Calculations on SrCoAl2 (Cmcm) with r²SCAN yield an ωp of 3.00 eV, a square root of the mean-square Fermi velocity of 3.92 ×10⁵ m/s, a product of resistivity and mean free path of 23.4 ×10⁻¹⁶ Ω m², a minimum plasma frequency of 1.17 eV, a maximum plasma frequency of 4.00 eV and a best-axis ρλ of 13.3 ×10⁻¹⁶ Ω m².
Calculations on CaNi4Cu8 (I4/mmm) with r²SCAN yield an ωp of 4.31 eV, a square root of the mean-square Fermi velocity of 4.16 ×10⁵ m/s, a product of resistivity and mean free path of 11.8 ×10⁻¹⁶ Ω m², a minimum plasma frequency of 4.22 eV, a maximum plasma frequency of 4.49 eV and a best-axis ρλ of 10.6 ×10⁻¹⁶ Ω m².
Calculations on Cs2RbCr2Cl7 (I4/mmm) with r²SCAN+U+rVV10 yield an ωp of 1.57 eV, a square root of the mean-square Fermi velocity of 3.35 ×10⁵ m/s, a product of resistivity and mean free path of 85.9 ×10⁻¹⁶ Ω m², a minimum plasma frequency of 0.14 eV, a maximum plasma frequency of 1.92 eV and a best-axis ρλ of 57.5 ×10⁻¹⁶ Ω m².
With r²SCAN, we obtain for Mg3Rh5Si2 (P4/mbm) an ωp of 3.13 eV, a square root of the mean-square Fermi velocity of 4.17 ×10⁵ m/s, a product of resistivity and mean free path of 23.7 ×10⁻¹⁶ Ω m², a minimum plasma frequency of 2.48 eV, a maximum plasma frequency of 4.13 eV and a best-axis ρλ of 13.7 ×10⁻¹⁶ Ω m².
Calculations on HfPtZn2 (Cmcm) with r²SCAN yield an ωp of 4.39 eV, a square root of the mean-square Fermi velocity of 4.76 ×10⁵ m/s, a product of resistivity and mean free path of 13.4 ×10⁻¹⁶ Ω m², a minimum plasma frequency of 4.25 eV, a maximum plasma frequency of 4.64 eV and a best-axis ρλ of 11.9 ×10⁻¹⁶ Ω m².
With r²SCAN, we obtain for Ni4Pt5Zn (P4/mmm) an ωp of 6.10 eV, a square root of the mean-square Fermi velocity of 4.92 ×10⁵ m/s, a product of resistivity and mean free path of 8.26 ×10⁻¹⁶ Ω m², a minimum plasma frequency of 5.17 eV, a maximum plasma frequency of 6.51 eV and a best-axis ρλ of 6.81 ×10⁻¹⁶ Ω m².
Calculations on TmPt2Sn (P63/mmc) with r²SCAN yield an ωp of 4.80 eV, a square root of the mean-square Fermi velocity of 6.42 ×10⁵ m/s, a product of resistivity and mean free path of 14.7 ×10⁻¹⁶ Ω m², a minimum plasma frequency of 3.22 eV, a maximum plasma frequency of 5.42 eV and a best-axis ρλ of 12.1 ×10⁻¹⁶ Ω m².
Calculations on ZrTiNi2 (Amm2) with r²SCAN yield an ωp of 3.26 eV, a square root of the mean-square Fermi velocity of 3.37 ×10⁵ m/s, a product of resistivity and mean free path of 16.6 ×10⁻¹⁶ Ω m², a minimum plasma frequency of 2.96 eV, a maximum plasma frequency of 3.78 eV and a best-axis ρλ of 12.6 ×10⁻¹⁶ Ω m².
With r²SCAN, we obtain for NiRh2Zn (I-4m2) an ωp of 3.58 eV, a square root of the mean-square Fermi velocity of 2.71 ×10⁵ m/s, a product of resistivity and mean free path of 12.0 ×10⁻¹⁶ Ω m², a minimum plasma frequency of 2.81 eV, a maximum plasma frequency of 3.91 eV and a best-axis ρλ of 10.2 ×10⁻¹⁶ Ω m².
Calculations on La3Rh2Cu4 (C2/m) with r²SCAN yield an ωp of 3.06 eV, a square root of the mean-square Fermi velocity of 4.06 ×10⁵ m/s, a product of resistivity and mean free path of 22.3 ×10⁻¹⁶ Ω m², a minimum plasma frequency of 2.50 eV, a maximum plasma frequency of 3.45 eV and a best-axis ρλ of 17.4 ×10⁻¹⁶ Ω m².
With r²SCAN, we obtain for Pd2ZrSn (Fm-3m) an ωp of 4.26 eV, a square root of the mean-square Fermi velocity of 5.69 ×10⁵ m/s and a product of resistivity and mean free path of 15.7 ×10⁻¹⁶ Ω m².
Calculations on La8AgAl2 (Immm) with r²SCAN yield an ωp of 2.44 eV, a square root of the mean-square Fermi velocity of 2.46 ×10⁵ m/s, a product of resistivity and mean free path of 21.8 ×10⁻¹⁶ Ω m², a minimum plasma frequency of 2.20 eV, a maximum plasma frequency of 2.56 eV and a best-axis ρλ of 20.2 ×10⁻¹⁶ Ω m².
With r²SCAN, we obtain for MgCoGa2 (P21/c) an ωp of 0.87 eV, a square root of the mean-square Fermi velocity of 1.91 ×10⁵ m/s, a product of resistivity and mean free path of 140 ×10⁻¹⁶ Ω m², a minimum plasma frequency of 0.78 eV, a maximum plasma frequency of 1.00 eV and a best-axis ρλ of 110 ×10⁻¹⁶ Ω m².
Calculations on Sc2AgAu4Al (R-3m) with r²SCAN yield an ωp of 5.18 eV, a square root of the mean-square Fermi velocity of 6.30 ×10⁵ m/s, a product of resistivity and mean free path of 12.5 ×10⁻¹⁶ Ω m², a minimum plasma frequency of 5.06 eV, a maximum plasma frequency of 5.40 eV and a best-axis ρλ of 12.1 ×10⁻¹⁶ Ω m².
Calculations on Mg3NiIn (C2/m) with r²SCAN yield an ωp of 4.84 eV, a square root of the mean-square Fermi velocity of 7.58 ×10⁵ m/s, a product of resistivity and mean free path of 16.7 ×10⁻¹⁶ Ω m², a minimum plasma frequency of 4.32 eV, a maximum plasma frequency of 5.40 eV and a best-axis ρλ of 13.9 ×10⁻¹⁶ Ω m².
Calculations on Co6Ge2B (Amm2) with r²SCAN yield an ωp of 2.15 eV, a square root of the mean-square Fermi velocity of 1.81 ×10⁵ m/s, a product of resistivity and mean free path of 21.3 ×10⁻¹⁶ Ω m², a minimum plasma frequency of 0.99 eV, a maximum plasma frequency of 3.39 eV and a best-axis ρλ of 8.89 ×10⁻¹⁶ Ω m².